{"compound": "WMoSe6", "space_group": "No. 103", "method": "PBE+D3(BJ)", "remark": "doubtful: the gap is so narrow that the bands may be inverted", "hole effective mass (harmonic mean over directions) [m_e]": 0.534}
{"compound": "Ca4PSbO(1 0 0) surface", "space_group": "No. 107", "system": "9.1 Å film", "method": "HSE06@PBE", "theoretical smallest valence-to-conduction band gap at the same k-point [eV]": 0.713}
{"compound": "Si2CGe", "space_group": "No. 186", "system": "B atom occupying a C lattice site, 1 in 8", "method": "PBEsol", "remark": "doubtful", "substitution energy [eV]": -1.30}
{"compound": "MoSTe", "space_group": "No. 160", "system": "2D form, 4 layers", "method": "LDA", "cleavage energy Ecl [J m-2]": 0.45}
{"compound": "PbCu7AgN3", "space_group": "No. 8", "system": "middle pair", "method": "PBEsol", "remark": "doubtful: the cells may differ in a second way, such as a distortion that only some of them made, so their differences needn't come from the stated change", "minimum distance between the two lead atoms [Å]": 3.385}
{"compound": "MnFeP2Te6", "space_group": "R3", "system": "sheet, 1 layer", "method": "rVV10", "net magnetization [μB per atom]": 0.26}
{"compound": "SnZnSi2O7", "space_group": "No. 5", "system": "Sb atom occupying a Si lattice site, 1 in 6", "method": "r2SCAN+rVV10", "largest local spin magnetic moment μ_spin [μ_B]": 0.160}
{"compound": "YSc4N5", "space_group": "I4/mmm", "method": "PBEsol", "lattice parameter along the a axis [Å]": 3.229, "c-axis lattice parameter [Å]": 22.71, "ρ [g/cm^3]": 4.753, "average distance from each atom to its closest neighbor [Å]": 2.209, "shortest interatomic distance [Å]": 2.189}
{"compound": "M'-yttrium orthotantalate", "space_group": "No. 13", "system": "Hf atom occupying an Y lattice site, 1 in 4", "method": "PBE", "remark": "doubtful: it includes the strain energy of another functional's geometry", "substitution energy [eV]": 2.53}
{"compound": "MgCdS2", "space_group": "P3m1", "system": "(11-20) surface, 8.1 Å film", "method": "HSE06@PBE", "theoretical smallest valence-to-conduction band gap at the same k-point [eV]": 3.599}
{"compound": "Al7GaP4As4", "space_group": "Pmm2", "system": "Ge substituting for As (next to 4 Al), 25% Ge", "method": "optB88-vdW", "theoretical maximum gap around the Fermi energy [eV]": 0.702, "theoretical gap between the highest occupied and lowest unoccupied levels [eV]": 0.000}
{"compound": "AlTiN2(11-20) surface", "space_group": "No. 156", "system": "6.3 Å film", "method": "PBEsol", "E_surf [J m-2]": 1.77}
{"compound": "InGaTe2", "system": "sheet", "method": "PBE", "electron affinity (EA) [eV]": 3.85}
{"compound": "AlNiReLu(1 1 0) surface", "space_group": "No. 216", "system": "6.7 Å film", "method": "PBEsol", "E_surf [J m-2]": 1.69}
{"compound": "silver bismuth sulphide", "space_group": "No. 166", "system": "neutral missing Bi atom, 28-atom cell, from the pure elements", "method": "PBE", "remark": "doubtful: it includes the strain energy of another functional's geometry", "defect formation energy [eV]": 1.40}
{"compound": "GaInN2(1 0 0) surface", "space_group": "No. 31", "system": "10.2 Å film", "method": "HSE06@PBE", "ionization energy [eV]": 6.20}
{"compound": "β-Sn", "space_group": "I41/amd", "system": "(110) surface, 6.3 Å film", "method": "PBE", "work function φ [eV]": 4.06, "measured": "Sn (I41/amd): work function = 4.39 eV (mean of literature values)"}
{"compound": "BiNaSSe(11-20) surface", "space_group": "No. 160", "system": "4.1 Å film", "method": "r2SCAN+D4", "remark": "doubtful: it includes the strain energy of another functional's geometry", "E_surf [J m-2]": 0.37}
{"compound": "Mo2Se3Te", "space_group": "No. 156", "system": "neutral missing Mo atom (next to 3 Se and 3 Te), 24-atom cell, from the pure elements", "method": "r2SCAN+rVV10", "remark": "doubtful: it includes the strain energy of another functional's geometry", "defect formation energy [eV]": 3.90}
{"compound": "reidite (ZrSiO4)", "space_group": "I41/a", "system": "neutral Si vacancy, 24-atom cell, from the pure elements", "method": "PET-OMat-S (machine-learned potential)", "defect formation energy [eV]": 13.32}
{"compound": "trigonal BaSi2", "space_group": "P-3m1", "system": "(11-20) surface, 8.2 Å film", "method": "LDA", "work function φ [eV]": 3.31}
{"compound": "clinopyroxene magnesium metagermanate(0 0 1) surface", "space_group": "No. 15", "system": "10.2 Å film", "method": "rigid-ion Morse (force field)", "E_surf [J m-2]": 1.43}
{"compound": "SnGe2SiO8", "space_group": "No. 65", "system": "neutral missing O atom (next to 1 Ge, 1 Si and 1 Sn), 24-atom cell, from the pure elements", "method": "PBEsol", "defect formation energy [eV]": 4.48}
{"compound": "Pd2BaPAs", "space_group": "No. 99", "method": "PBEsol", "formation energy from the elements [eV/atom]": -0.80}